Task: estimate the r²SCAN + SOC result for electron carriers in barium diuranate in I4_1/amd (remark: The electrons are so heavy that they may hop rather than move in bands, which the calculation assumes).
Answer: thermopower at 900 K for a doping level of 1e+18 cm⁻³ -840 μV/K, thermopower at 900 K for a doping level of 1e+19 cm⁻³ -642 μV/K, thermopower at 900 K for a doping level of 1e+20 cm⁻³ -443 μV/K and thermopower at 900 K for a doping level of 1e+21 cm⁻³ -243 μV/K

Task: estimate the HSE06 + SOC result for holes in BaSrZrSnO6 in F-43m.
Answer: thermopower at 900 K for a doping level of 1e+18 cm⁻³ 836 μV/K, thermopower at 900 K for a doping level of 1e+19 cm⁻³ 638 μV/K, thermopower at 900 K for a doping level of 1e+20 cm⁻³ 439 μV/K and thermopower at 900 K for a doping level of 1e+21 cm⁻³ 241 μV/K

Q: What does HSE06 + SOC give for electron carriers in NaSbP2S6 in P2_1?
A: The thermopower at 900 K for a doping level of 1e+18 cm⁻³ is -719 μV/K, the thermopower at 900 K for a doping level of 1e+19 cm⁻³ is -520 μV/K, the thermopower at 900 K for a doping level of 1e+20 cm⁻³ is -322 μV/K and the thermopower at 900 K for a doping level of 1e+21 cm⁻³ is -128 μV/K.

Task: estimate the HSE06 + SOC result for holes in Mg2CdO3 in P-3m1.
Answer: thermopower at 900 K for a doping level of 1e+18 cm⁻³ 892 μV/K, thermopower at 900 K for a doping level of 1e+19 cm⁻³ 694 μV/K, thermopower at 900 K for a doping level of 1e+20 cm⁻³ 496 μV/K and thermopower at 900 K for a doping level of 1e+21 cm⁻³ 298 μV/K

Q: What does HSE06 + SOC give for holes in AgInTe2 in Pna21?
A: The thermopower at 900 K for a doping level of 1e+18 cm⁻³ is 561 μV/K, the thermopower at 900 K for a doping level of 1e+19 cm⁻³ is 406 μV/K, the thermopower at 900 K for a doping level of 1e+20 cm⁻³ is 218 μV/K and the thermopower at 900 K for a doping level of 1e+21 cm⁻³ is 69 μV/K.

Task: estimate the r²SCAN + SOC result for electron carriers in Rh2CaO4 in Fd-3m.
Answer: thermopower at 900 K for a doping level of 1e+18 cm⁻³ -787 μV/K, thermopower at 900 K for a doping level of 1e+19 cm⁻³ -590 μV/K, thermopower at 900 K for a doping level of 1e+20 cm⁻³ -393 μV/K and thermopower at 900 K for a doping level of 1e+21 cm⁻³ -199 μV/K

Q: What does r²SCAN + SOC give for electron carriers in lead zirconate in Pnma?
A: The thermopower at 900 K for a doping level of 1e+18 cm⁻³ is -595 μV/K, the thermopower at 900 K for a doping level of 1e+19 cm⁻³ is -399 μV/K, the thermopower at 900 K for a doping level of 1e+20 cm⁻³ is -225 μV/K and the thermopower at 900 K for a doping level of 1e+21 cm⁻³ is -110 μV/K.

Task: estimate the r²SCAN + SOC result for holes in BaSrGeO4 in P212121 (remark: The holes are so heavy that they may hop rather than move in bands, which the calculation assumes).
Answer: thermopower at 900 K for a doping level of 1e+18 cm⁻³ 859 μV/K, thermopower at 900 K for a doping level of 1e+19 cm⁻³ 660 μV/K, thermopower at 900 K for a doping level of 1e+20 cm⁻³ 462 μV/K and thermopower at 900 K for a doping level of 1e+21 cm⁻³ 266 μV/K

Task: estimate the HSE06 + SOC result for holes in MgCdTe2 in P3m1.
Answer: thermopower at 900 K for a doping level of 1e+18 cm⁻³ 634 μV/K, thermopower at 900 K for a doping level of 1e+19 cm⁻³ 437 μV/K, thermopower at 900 K for a doping level of 1e+20 cm⁻³ 249 μV/K and thermopower at 900 K for a doping level of 1e+21 cm⁻³ 91 μV/K

Task: estimate the r²SCAN + SOC result for electrons in C2H10Ce2F10N2 in C2/c (remark: The electrons are so heavy that they may hop rather than move in bands, which the calculation assumes).
Answer: thermopower at 900 K for a doping level of 1e+18 cm⁻³ -912 μV/K, thermopower at 900 K for a doping level of 1e+19 cm⁻³ -713 μV/K, thermopower at 900 K for a doping level of 1e+20 cm⁻³ -515 μV/K and thermopower at 900 K for a doping level of 1e+21 cm⁻³ -316 μV/K

Q: What does HSE06 + SOC give for p-type transport in GaInMgF6 in P312?
A: The thermopower at 900 K for a doping level of 1e+18 cm⁻³ is 771 μV/K, the thermopower at 900 K for a doping level of 1e+19 cm⁻³ is 573 μV/K, the thermopower at 900 K for a doping level of 1e+20 cm⁻³ is 375 μV/K and the thermopower at 900 K for a doping level of 1e+21 cm⁻³ is 186 μV/K.

Task: estimate the r²SCAN + SOC result for electrons in Zn2SnSiAs4 in I-42m (remark: The undoped crystal's own electrons and holes change the coefficient by 10 μV/K or more up to 10¹⁸ per cm³ at 600 K and up to 10¹⁹ at 900 K, and the second set's often at heavier doping and lower temperature too. Those values hang on the gap, and on giving electrons and holes the same relaxation time. r2SCAN usually makes a gap too narrow. HSE06 gives these bands a gap of 0.69 eV).
Answer: thermopower at 900 K for a doping level of 1e+18 cm⁻³ -132 μV/K, thermopower at 900 K for a doping level of 1e+19 cm⁻³ -226 μV/K and thermopower at 900 K for a doping level of 1e+20 cm⁻³ -143 μV/K

Task: estimate the r²SCAN + SOC result for p-type transport in WCu2Te4 in I-42m (remark: The undoped crystal's own electrons and holes change the coefficient by 10 μV/K or more up to 10¹⁸ per cm³ at 600 K and up to 10¹⁹ at 900 K, and the second set's often at heavier doping and lower temperature too. Those values hang on the gap, and on giving electrons and holes the same relaxation time. r2SCAN usually makes a gap too narrow. HSE06 gives these bands a gap of 0.95 eV).
Answer: thermopower at 900 K for a doping level of 1e+18 cm⁻³ 275 μV/K, thermopower at 900 K for a doping level of 1e+19 cm⁻³ 387 μV/K, thermopower at 900 K for a doping level of 1e+20 cm⁻³ 265 μV/K and thermopower at 900 K for a doping level of 1e+21 cm⁻³ 110 μV/K

Task: estimate the HSE06 + SOC result for holes in SrCa4Se5 in C2/m.
Answer: thermopower at 900 K for a doping level of 1e+18 cm⁻³ 632 μV/K, thermopower at 900 K for a doping level of 1e+19 cm⁻³ 434 μV/K, thermopower at 900 K for a doping level of 1e+20 cm⁻³ 243 μV/K and thermopower at 900 K for a doping level of 1e+21 cm⁻³ 93 μV/K

Q: What does HSE06 + SOC give for p-type transport in Ba(OH)2·H2O in Pmc2_1?
A: The thermopower at 900 K for a doping level of 1e+18 cm⁻³ is 867 μV/K, the thermopower at 900 K for a doping level of 1e+19 cm⁻³ is 668 μV/K, the thermopower at 900 K for a doping level of 1e+20 cm⁻³ is 470 μV/K and the thermopower at 900 K for a doping level of 1e+21 cm⁻³ is 272 μV/K.

Task: estimate the HSE06 + SOC result for p-type transport in aluminum phosphate in P2_1.
Answer: thermopower at 900 K for a doping level of 1e+18 cm⁻³ 823 μV/K, thermopower at 900 K for a doping level of 1e+19 cm⁻³ 625 μV/K, thermopower at 900 K for a doping level of 1e+20 cm⁻³ 426 μV/K and thermopower at 900 K for a doping level of 1e+21 cm⁻³ 230 μV/K

Q: What does r²SCAN + SOC give for electrons in SrAg2Ge2 in I4/mmm (remark: The undoped crystal's own electrons and holes change the coefficient by 10 μV/K or more up to 10²¹ per cm³ at 300 K, up to 10²¹ at 600 K and up to 10²¹ at 900 K, and the second set's often at heavier doping and lower temperature too. Those values, of which some even have their sign reversed, hang on the overlap, and on giving electrons and holes the same relaxation time. r2SCAN can close a real gap)?
A: The thermopower at 900 K for a doping level of 1e+18 cm⁻³ is 5 μV/K, the thermopower at 900 K for a doping level of 1e+19 cm⁻³ is 5 μV/K, the thermopower at 900 K for a doping level of 1e+20 cm⁻³ is 5 μV/K and the thermopower at 900 K for a doping level of 1e+21 cm⁻³ is 5 μV/K.

Q: What does r²SCAN + SOC give for electron carriers in C3H4KN7O in P2_1 (remark: The electrons are so heavy that they may hop rather than move in bands, which the calculation assumes)?
A: The thermopower at 900 K for a doping level of 1e+18 cm⁻³ is -796 μV/K, the thermopower at 900 K for a doping level of 1e+19 cm⁻³ is -598 μV/K, the thermopower at 900 K for a doping level of 1e+20 cm⁻³ is -399 μV/K and the thermopower at 900 K for a doping level of 1e+21 cm⁻³ is -199 μV/K.

Task: estimate the r²SCAN + SOC result for electron carriers in SnPF7 in P1.
Answer: thermopower at 900 K for a doping level of 1e+18 cm⁻³ -724 μV/K, thermopower at 900 K for a doping level of 1e+19 cm⁻³ -526 μV/K, thermopower at 900 K for a doping level of 1e+20 cm⁻³ -329 μV/K and thermopower at 900 K for a doping level of 1e+21 cm⁻³ -147 μV/K

Task: estimate the r²SCAN + SOC result for electrons in SnHPO3 in Cc.
Answer: thermopower at 900 K for a doping level of 1e+18 cm⁻³ -791 μV/K, thermopower at 900 K for a doping level of 1e+19 cm⁻³ -593 μV/K, thermopower at 900 K for a doping level of 1e+20 cm⁻³ -395 μV/K and thermopower at 900 K for a doping level of 1e+21 cm⁻³ -199 μV/K

Q: What does HSE06 + SOC give for electron carriers in SrLi4N2 in I4_1/amd?
A: The thermopower at 900 K for a doping level of 1e+18 cm⁻³ is -489 μV/K, the thermopower at 900 K for a doping level of 1e+19 cm⁻³ is -295 μV/K and the thermopower at 900 K for a doping level of 1e+20 cm⁻³ is -131 μV/K.

Q: What does r²SCAN + SOC give for electron carriers in double perovskite BiKCs2F6 (remark: The electrons are so heavy that they may hop rather than move in bands, which the calculation assumes)?
A: The thermopower at 900 K for a doping level of 1e+18 cm⁻³ is -784 μV/K, the thermopower at 900 K for a doping level of 1e+19 cm⁻³ is -585 μV/K, the thermopower at 900 K for a doping level of 1e+20 cm⁻³ is -386 μV/K and the thermopower at 900 K for a doping level of 1e+21 cm⁻³ is -180 μV/K.

Task: estimate the r²SCAN + SOC result for electrons in Na2ZnSi2O6 in Fdd2.
Answer: thermopower at 900 K for a doping level of 1e+18 cm⁻³ -542 μV/K, thermopower at 900 K for a doping level of 1e+19 cm⁻³ -345 μV/K and thermopower at 900 K for a doping level of 1e+20 cm⁻³ -162 μV/K

Task: estimate the HSE06 + SOC result for p-type transport in Ba3BO3As in P6_3/mmc.
Answer: thermopower at 900 K for a doping level of 1e+18 cm⁻³ 712 μV/K, thermopower at 900 K for a doping level of 1e+19 cm⁻³ 514 μV/K, thermopower at 900 K for a doping level of 1e+20 cm⁻³ 314 μV/K and thermopower at 900 K for a doping level of 1e+21 cm⁻³ 110 μV/K

Task: estimate the HSE06 + SOC result for electrons in ZrMo2O8 in C2/m.
Answer: thermopower at 900 K for a doping level of 1e+18 cm⁻³ -712 μV/K, thermopower at 900 K for a doping level of 1e+19 cm⁻³ -514 μV/K, thermopower at 900 K for a doping level of 1e+20 cm⁻³ -321 μV/K and thermopower at 900 K for a doping level of 1e+21 cm⁻³ -152 μV/K

Q: What does HSE06 + SOC give for electron carriers in SiAsS in P-1?
A: The thermopower at 900 K for a doping level of 1e+18 cm⁻³ is -664 μV/K, the thermopower at 900 K for a doping level of 1e+19 cm⁻³ is -466 μV/K, the thermopower at 900 K for a doping level of 1e+20 cm⁻³ is -273 μV/K and the thermopower at 900 K for a doping level of 1e+21 cm⁻³ is -115 μV/K.

Task: estimate the HSE06 + SOC result for holes in Bi3TaO7 in C2221.
Answer: thermopower at 900 K for a doping level of 1e+18 cm⁻³ 790 μV/K, thermopower at 900 K for a doping level of 1e+19 cm⁻³ 592 μV/K, thermopower at 900 K for a doping level of 1e+20 cm⁻³ 394 μV/K and thermopower at 900 K for a doping level of 1e+21 cm⁻³ 195 μV/K

Q: What does r²SCAN + SOC give for p-type transport in beta-Zn2BaP2 (remark: The undoped crystal's own electrons and holes change the coefficient by 10 μV/K or more up to 10¹⁸ per cm³ at 300 K, up to 10¹⁹ at 600 K and up to 10²⁰ at 900 K, and the second set's often at heavier doping and lower temperature too. Those values, of which some even have their sign reversed, hang on the gap, and on giving electrons and holes the same relaxation time. r2SCAN usually makes a gap too narrow. HSE06 gives these bands a gap of 0.53 eV)?
A: The thermopower at 900 K for a doping level of 1e+18 cm⁻³ is -45 μV/K, the thermopower at 900 K for a doping level of 1e+19 cm⁻³ is 7 μV/K, the thermopower at 900 K for a doping level of 1e+20 cm⁻³ is 208 μV/K and the thermopower at 900 K for a doping level of 1e+21 cm⁻³ is 145 μV/K.

Q: What does r²SCAN + SOC give for p-type transport in silicon disulfide in P2_1/c?
A: The thermopower at 900 K for a doping level of 1e+18 cm⁻³ is 811 μV/K, the thermopower at 900 K for a doping level of 1e+19 cm⁻³ is 613 μV/K, the thermopower at 900 K for a doping level of 1e+20 cm⁻³ is 414 μV/K and the thermopower at 900 K for a doping level of 1e+21 cm⁻³ is 216 μV/K.

Q: What does r²SCAN + SOC give for holes in Na3Bi in Fm-3m (remark: The undoped crystal's own electrons and holes change the coefficient by 10 μV/K or more up to 10¹⁹ per cm³ at 300 K, up to 10²⁰ at 600 K and up to 10²⁰ at 900 K, and the second set's often at heavier doping and lower temperature too. Those values, of which some even have their sign reversed, hang on the gap, and on giving electrons and holes the same relaxation time. r2SCAN can close a real gap. HSE06 gives these bands no gap)?
A: The thermopower at 900 K for a doping level of 1e+18 cm⁻³ is -79 μV/K, the thermopower at 900 K for a doping level of 1e+19 cm⁻³ is -42 μV/K, the thermopower at 900 K for a doping level of 1e+20 cm⁻³ is 191 μV/K and the thermopower at 900 K for a doping level of 1e+21 cm⁻³ is 127 μV/K.

Task: estimate the r²SCAN + SOC result for electrons in MoTe2 in P21/m (remark: The undoped crystal's own electrons and holes change the coefficient by 10 μV/K or more up to 10²⁰ per cm³ at 300 K, up to 10²¹ at 600 K and up to 10²¹ at 900 K, and the second set's often at heavier doping and lower temperature too. Those values hang on the overlap, and on giving electrons and holes the same relaxation time. r2SCAN can close a real gap. HSE06 gives these bands no gap).
Answer: thermopower at 900 K for a doping level of 1e+18 cm⁻³ -5 μV/K, thermopower at 900 K for a doping level of 1e+19 cm⁻³ -5 μV/K, thermopower at 900 K for a doping level of 1e+20 cm⁻³ -14 μV/K and thermopower at 900 K for a doping level of 1e+21 cm⁻³ -61 μV/K

Q: What does HSE06 + SOC give for holes in AgNO2 in Imm2?
A: The thermopower at 900 K for a doping level of 1e+18 cm⁻³ is 802 μV/K, the thermopower at 900 K for a doping level of 1e+19 cm⁻³ is 604 μV/K, the thermopower at 900 K for a doping level of 1e+20 cm⁻³ is 406 μV/K and the thermopower at 900 K for a doping level of 1e+21 cm⁻³ is 218 μV/K.